Computed values

* SnGa2Ir2RhY3 [Amm2, orthorhombic], Mössbauer hyperfine parameters of 193Ir: DFT (r2SCAN) quadrupole splitting (Ir) 5.04 mm/s, field gradient Vzz (Ir) 32.5 ×10²¹ V/m², field gradient's asymmetry (Ir) 0.19
* Sr (111) on a Hf-terminated HfB2 (0001) substrate: r2SCAN+rVV10 work of adhesion (at most twice the metal's surface energy) 0.97 J/m²
* KCeB12 [Fm-3m]: DFT (r2SCAN) spin polarisation at Fermi level 79 %
* NbAs (001)/SrY2O4 (001): r2SCAN+rVV10 (remark: this method failed a lab check: work of separation) work of separation 0.92 J/m²
* Ga3CoLu2 [P-3m1, trigonal]: r2SCAN + spin-orbit coupling magnetic anisotropy constant 0.049 MJ/m³, magnetic anisotropy energy 0.033 meV per magnetic atom
* LaBa2SbO6 [R-3, rhombohedral], Gd_La, at the chemical potential limit most favorable to the defect: r2SCAN with HSE06 band edges (remark: further charges may be stable) formation energy with Fermi level in mid gap 0.16 eV
* AuCaSi [Pnma, orthorhombic], Mössbauer hyperfine parameters of 197Au: DFT (r2SCAN) quadrupole splitting (Au) 1.94 mm/s, field gradient Vzz (Au) 18.1 ×10²¹ V/m², field gradient's asymmetry (Au) 0.22
* Ga4AgIr [Cmmm, orthorhombic], Mössbauer hyperfine parameters of 193Ir: DFT (r2SCAN) quadrupole splitting (Ir) 1.83 mm/s, field gradient Vzz (Ir) 11.0 ×10²¹ V/m², field gradient's asymmetry (Ir) 0.72
* Li4SnOsO6 [C2]: DFT (r2SCAN) electron mass (along b) 5.7 m_e, electron mass (along [101]) 7.3 m_e, electron mass (at 2° from [10−1]) 13 m_e
* NbInO4 [C2/m, monoclinic], Ni_Nb, at the chemical potential limit most favorable to the defect: r2SCAN with HSE06 band edges (remark: further charges may be stable) formation energy with Fermi level at valence band top (charge +3) 1.23 eV, formation energy with Fermi level at valence band top (charge +2) 1.59 eV, formation energy with Fermi level at valence band top (charge +1) 2.73 eV, formation energy with Fermi level at valence band top (charge 0) 4.63 eV, formation energy with Fermi level at valence band top (charge -1) 6.44 eV, formation energy with Fermi level at valence band top (charge -2) 8.57 eV
* Mg8NiAu2 [C2/m]: DFT (r2SCAN) field gradient Vzz (Au) 8.42 ×10²¹ V/m², field gradient's asymmetry (Au) 0.99, quadrupole coupling size (Au) 111 MHz, highest NQR line (Au) 64.1 MHz
* GaAl4P5 [Imm2], Al vacancy, site 4d at 0 0.4 0: hybrid DFT (HSE06) (remark: further charges may be stable) transition level above valence band (+1/-2) 1.32 eV, transition level below conduction band (+1/-2) 0.95 eV, transition level below conduction band (-2/-3) 0.53 eV
* Lu2ZrO5 [Cmcm], Hf on Lu's site, in the growth that favours it most: r2SCAN with HSE06 band edges formation energy with Fermi level in mid gap -1.28 eV
* Nb2O5 [P1, triclinic], V_O, 1a (0.86, 0.31, 0.41): r2SCAN with HSE06 band edges (remark: further charges may be stable) classical barrier to nonradiative capture (hole capture at charge +1) 0.60 eV
* IrMgAsO6 [P-31c, trigonal]: hybrid DFT (HSE06) sizes of the largest moments within atomic spheres (Ir) 0.86 μB, sizes of the largest moments within atomic spheres (O) 0.17 μB
* CuPS3 [C2/m, monoclinic]: hybrid DFT (HSE06) sizes of the largest moments within atomic spheres (Cu) 0.50 μB, sizes of the largest moments within atomic spheres (S) 0.19 μB
* Sn2AuPdBa [P4/nmm, tetragonal], Mössbauer hyperfine parameters of 197Au: DFT (r2SCAN) quadrupole splitting (Au) -0.15 mm/s, field gradient Vzz (Au) -1.41 ×10²¹ V/m², field gradient's asymmetry (Au) 0.00
* IrCr5V6 [Immm, orthorhombic]: r2SCAN + spin-orbit coupling orbital moments (spins along b, Ir) 0.046 μB, orbital moments (spins along a, Ir) 0.046 μB
* PtN2O6 [P2_1/c, monoclinic], temperature: 300 K: r2SCAN+rVV10 median lifetime (heat carriers along the best direction) 11 ps
* orthorhombic Mo3Sc2O12, Nb_Mo, position 8d, fractional coordinates 0.14, 0.4, 0.38, growth limit with the lowest E_form for this defect: r2SCAN with HSE06 band edges formation energy with Fermi level at valence band top (charge +2) -0.03 eV, formation energy with Fermi level at valence band top (charge 0) 3.00 eV, formation energy with Fermi level at valence band top (charge -1) 4.21 eV
* V3Mn4Co [P4/mmm]: r2SCAN + spin-orbit coupling magnetic anisotropy constant -0.27 MJ/m³, magnetic anisotropy energy -0.022 meV per magnetic atom
* Ag2SrSiSeS3 [P1, triclinic]: DFT (r2SCAN) rms displacement at 298 K (S, a) 0.114 Å, rms displacement at 298 K (S, b) 0.111 Å, rms displacement at 298 K (S, c) 0.119 Å
* WCrN2 [Amm2, orthorhombic]: r2SCAN + spin-orbit coupling orbital moments (spins along c, Cr) -0.010 μB, orbital moments (spins along b, Cr) -0.012 μB
* MnCe2Li3S6 [C2/m, monoclinic]: hybrid DFT (HSE06) calculated band gap 1.4 eV